formula	system	method	remark	result
the reaction Ru(hfac)2(CO)2* → Ru(hfac)(CO)2* + hfac* on Ru(0001) precovered with 3.8 NH per nm²	1.59 nm² cell, hfac: hexafluoroacetylacetonate	r²SCAN+rVV10//rev-vdW-DF2	the same calculation in rev-vdW-DF2 missed its lab check on clean surfaces' barriers; DFT didn't follow the whole path	forward barrier Ea,fwd, referenced to the adsorbed reactant 0.77 eV
SiH2Cl2* → SiH2Cl* + Cl* on Ni/Si-terminated NiSi(111) with 1.9 Me-amd per nm²	1.54 nm² cell, Me-amd: N,N'-dimethylacetamidinate	rev-vdW-DF2	this method missed its lab check on clean surfaces' barriers; an adsorbed state may be short-lived; the search may have missed a lower arrangement of the layer; getting through the layer probably has a higher barrier; an earlier saddle may be higher; the top lies below the separated reactants or products	forward barrier Ea,fwd, referenced to the adsorbed reactant -0.06 eV
reaction Ir(CH2CHCHCH2)(Cp)* → Ir(CH2CHCHCH2)* + (Cp)* on Ir(211) precovered with 5.5 H per nm²	1.82 nm² surface supercell	RPBE//rev-vdW-DF2	the barrier may be far too high, as the path may not begin at the reactant's lowest pose; DFT didn't follow the whole path	forward barrier Ea,fwd, referenced to the adsorbed reactant 2.02 eV; apparent activation barrier, referenced to the gas-phase reactant 0.84 eV
dissociation of adsorbed AlH(CH3)2 into adsorbed AlH(CH3) and CH3 on the Al/Rh-terminated RhAl(110) surface already bearing 7.9 CH3 per nm²	1.01 nm² surface supercell	RPBE//rev-vdW-DF2	the surface itself rearranges; the layer rearranges into a higher form than its reference, and a lower one may exist	forward barrier Ea,fwd, referenced to the adsorbed reactant 2.39 eV; activation barrier for the back reaction starting from separately adsorbed products 0.93 eV; apparent activation barrier, referenced to the gas-phase reactant 2.48 eV
CHCC* → CCC* + H* on Al/Cu-terminated θ-CuAl2(101)	-	r²SCAN+rVV10//rev-vdW-DF2	the same calculation in rev-vdW-DF2 missed its lab check; the surface itself rearranges	forward barrier Ea,fwd, referenced to the adsorbed reactant 1.69 eV
Ni(CH2CHCH2)2* scission to Ni(CH2CHCH2)(CH2CHCH)* + H* on Si-terminated NiSi2 (111) precovered by 7.8 H nm⁻²	1.15 nm² surface supercell	rev-vdW-DF2	this method missed its lab check on clean surfaces' barriers; the layer rearranges into a higher form than its reference, and a lower one may exist; the barrier may be too high, as the path starts above the reactants' lowest state	forward barrier Ea,fwd, referenced to the adsorbed reactant 1.74 eV
reaction Ti(N(CH3)2)3(Cp)* → Ti(N(CH3)2)3* + (Cp)* on Si-terminated C54-TiSi2(111) precovered with 8.8 Cl per nm²	1.82 nm² surface supercell	r²SCAN+rVV10//rev-vdW-DF2	the same calculation in rev-vdW-DF2 missed its lab check on clean surfaces' barriers; the surface itself rearranges; the layer rearranges into a lower form than its reference; an adsorbed state may be short-lived; counts from the reactant's rearranged layer; may include a further rebuilding of the surface; a lower path may have been missed	forward barrier Ea,fwd, referenced to the adsorbed reactant 1.73 eV
SiFCH3* → SiCH3* + F* step on ZrSi2(021) with Si termination and axes c < a < b	-	RPBE//rev-vdW-DF2	the barrier may be too low, as DFT didn't follow the whole path	forward barrier Ea,fwd, referenced to the adsorbed reactant 0.60 eV
the reaction Al(CH3)3* → Al(CH3)2* + CH3* on Al/Co-terminated CoAl(110) precovered with 6.6 Cl per nm²	0.91 nm² cell	rev-vdW-DF2	this method missed its lab check on clean surfaces' barriers; the saddle has no imaginary mode on a rigid slab; the layer rearranges into a higher form than its reference, and a lower one may exist; DFT didn't follow the whole path	forward barrier Ea,fwd, referenced to the adsorbed reactant 0.27 eV; activation barrier for the back reaction starting from separately adsorbed products 0.89 eV
reaction RuCl2(CO)3* → RuCl2(CO)2* + CO* on Ru/Si-terminated CsCl-type RuSi(110) precovered with 10.3 H per nm²	0.97 nm² surface supercell	RPBE//rev-vdW-DF2	-	forward barrier Ea,fwd, referenced to the adsorbed reactant 0.21 eV; apparent activation barrier, referenced to the gas-phase reactant 0.08 eV; TS energy shift, covered minus clean surface, gas-referenced 0.91 eV
Ti(CH3)Cl2* → Ti(CH3)Cl* + Cl* on N/Ti-terminated TiN(100)	-	optB88-vdW//rev-vdW-DF2	the same calculation in rev-vdW-DF2 missed its lab check	forward barrier Ea,fwd, referenced to the adsorbed reactant 0.95 eV
*CH3C(CH)NH2 → *CH3C(C)NH2 + *H over Pt(111)	-	optB88-vdW//rev-vdW-DF2	the same calculation in rev-vdW-DF2 missed its lab check	forward barrier Ea,fwd, referenced to the adsorbed reactant 0.53 eV
the reaction CH2NCHCH* → CHCHN* + CH2* on Al-terminated Ni2Al3(10-11)	-	rev-vdW-DF2	this method missed its lab check	forward barrier Ea,fwd, referenced to the adsorbed reactant 1.16 eV
decomposition of *SiH3N(CH3)2 to *N(CH3)2 and *SiH3 over ScSi(010) terminated by both Sc and Si (lattice constants c < a < b)	-	rev-vdW-DF2	this method missed its lab check; the saddle has no imaginary mode on a rigid slab	forward barrier Ea,fwd, referenced to the adsorbed reactant 0.34 eV; apparent activation barrier, referenced to the gas-phase reactant -1.37 eV
CH3Cl(ads) → CH3(ads) + Cl(ads) on Al-terminated NiAl(100)	-	r²SCAN+rVV10//rev-vdW-DF2	the same calculation in rev-vdW-DF2 missed its lab check	forward barrier Ea,fwd, referenced to the adsorbed reactant 0.12 eV; apparent activation barrier, referenced to the gas-phase reactant -0.42 eV
the reaction Mo(CO)6* → Mo(CO)5* + CO* on Si-terminated tetragonal MoSi2(112) precovered with 19.4 Mo per nm²	1.65 nm² cell	optB88-vdW//rev-vdW-DF2	the same calculation in rev-vdW-DF2 missed its lab check on clean surfaces' barriers; an adsorbed state may be short-lived; only an estimate, as no saddle converged	forward barrier Ea,fwd, referenced to the adsorbed reactant 0.01 eV
CoF2* → CoF* + F* on Co/Si-terminated CoSi2(110)	-	RPBE//rev-vdW-DF2	-	forward barrier Ea,fwd, referenced to the adsorbed reactant 0.37 eV
surface reaction Hf(HBr)NBr2_ads → HfNBr2_ads + HBr_ads at the Hf/N-terminated (100) surface of HfN	-	r²SCAN+rVV10//rev-vdW-DF2	the same calculation in rev-vdW-DF2 missed its lab check; freeing the products takes more than this barrier; a reactant or product has no intact minimum	forward barrier Ea,fwd, referenced to the adsorbed reactant 0.07 eV
the reaction MoO2I2* → MoOI2* + O* on Mo(321) precovered with 5.4 Si per nm²	1.11 nm² cell	optB88-vdW//rev-vdW-DF2	the same calculation in rev-vdW-DF2 missed its lab check on clean surfaces' barriers; it may split as it lands	forward barrier Ea,fwd, referenced to the adsorbed reactant 0.33 eV
reaction AlH(EtCp)* → AlH* + (EtCp)* on Al/Ru-terminated RuAl(110)	-	RPBE//rev-vdW-DF2	an adsorbate's ring lies on the surface, and has nearly left its metal	forward barrier Ea,fwd, referenced to the adsorbed reactant 0.40 eV
CH3C(C)NCCH2(ads) → CH3CC(ads) + CH2CN(ads) on η2-phase CuAl(001), Al/Cu-terminated, Miller indices referred to axes b < c < a	-	rev-vdW-DF2	this method missed its lab check	forward barrier Ea,fwd, referenced to the adsorbed reactant 1.38 eV
reaction Zr(cyclo[CCHCHCHCH])* → Zr* + cyclo[CCHCHCHCH]* on Al-terminated D023-ZrAl3(110)	-	RPBE//rev-vdW-DF2	-	forward barrier Ea,fwd, referenced to the adsorbed reactant 2.30 eV
breakdown of W(C2H4)Cl5 already adsorbed on tungsten (110) into WCl5* and C2H4*	-	r²SCAN+rVV10//rev-vdW-DF2	the same calculation in rev-vdW-DF2 missed its lab check; the path may rise further; only an estimate, as no saddle converged	forward barrier Ea,fwd, referenced to the adsorbed reactant 0.01 eV
the reaction HCOOH* → HCOO* + H* on Rh(211) precovered with 1.7 (Cp) per nm²	1.78 nm² cell	r²SCAN+rVV10//rev-vdW-DF2	the same calculation in rev-vdW-DF2 missed its lab check on clean surfaces' barriers; the search may have missed a lower arrangement of the layer; the slab's lower magnetic state isn't used	forward barrier Ea,fwd, referenced to the adsorbed reactant 0.28 eV; activation barrier for the back reaction starting from separately adsorbed products 1.36 eV
reaction SiH3N(CH3)2* → N(CH3)2* + SiH3* on Si-terminated IrSi(011) (axes b < a < c) precovered with 7.6 Si per nm²	1.57 nm² surface supercell	rev-vdW-DF2	this method missed its lab check on clean surfaces' barriers	forward barrier Ea,fwd, referenced to the adsorbed reactant 0.40 eV; apparent activation barrier, referenced to the gas-phase reactant -0.58 eV
Si2Cl6* dissociation into SiCl2SiCl3* and Cl* on Si-terminated NbSi2(10-12) with 13.7 preadsorbed F atoms per nm²	1.53 nm² surface supercell	rev-vdW-DF2	this method missed its lab check on clean surfaces' barriers; the surface itself rearranges; may include a further rebuilding of the surface	forward barrier Ea,fwd, referenced to the adsorbed reactant 2.12 eV; apparent activation barrier, referenced to the gas-phase reactant 1.60 eV
splitting of Mo(CH3NCH2)* into Mo* and CH3NCH2* on Si-terminated Mo3Si(110) precovered by 17.7 Si per square nanometre	1.35 nm² surface supercell	RPBE//rev-vdW-DF2	the surface itself rearranges; the barrier may be too high, as the path starts above the reactants' lowest state; the search may have missed a lower arrangement of the layer; only an estimate, as no saddle converged	forward barrier Ea,fwd, referenced to the adsorbed reactant 1.44 eV
reaction AlH3(N(CH3)3)* → AlH2(N(CH3)3)* + H* on Al/Sc-terminated Al3Sc(111) precovered with 2.5 Me-amd per nm²	2.03 nm² cell, Me-amd: N,N'-dimethylacetamidinate	r²SCAN+rVV10//rev-vdW-DF2	the same calculation in rev-vdW-DF2 missed its lab check on clean surfaces' barriers; the layer rearranges into a higher form than its reference, and a lower one may exist; it may split as it lands	forward barrier Ea,fwd, referenced to the adsorbed reactant 0.04 eV
the reaction Co(CO)3(NO)* → Co(CO)2(NO)* + CO* on Co/Si-terminated CoSi(100) precovered with 13.7 Si per nm²	1.17 nm² cell	RPBE//rev-vdW-DF2	an adsorbed state may be short-lived	forward barrier Ea,fwd, referenced to the adsorbed reactant 0.46 eV
the reaction Ta(N(CH3)2)4(NH3)* → Ta(HN(CH3)2)(N(CH3)2)3(NH2)* on N-terminated ε-TaN(10-11)	-	rev-vdW-DF2	this method missed its lab check; a reactant or product has no intact minimum; further bonds break past the saddle	forward barrier Ea,fwd, referenced to the adsorbed reactant 0.80 eV
reaction SiH3CH3* → SiH2CH3* + H* on Si-terminated PtSi(011) (axes b < a < c) precovered with 5.1 F per nm²	1.58 nm² surface supercell	r²SCAN+rVV10//rev-vdW-DF2	the same calculation in rev-vdW-DF2 missed its lab check on clean surfaces' barriers; it may split as it lands	forward barrier Ea,fwd, referenced to the adsorbed reactant 0.39 eV
SiH3SiH2SiH2(ads) → SiH3SiH2(ads) + SiH2(ads) on HfSi(210) (Si termination, cell axes b < c < a)	-	optB88-vdW//rev-vdW-DF2	the same calculation in rev-vdW-DF2 missed its lab check; an adsorbate has partly split; the saddle has no imaginary mode on a rigid slab	forward barrier Ea,fwd, referenced to the adsorbed reactant 0.27 eV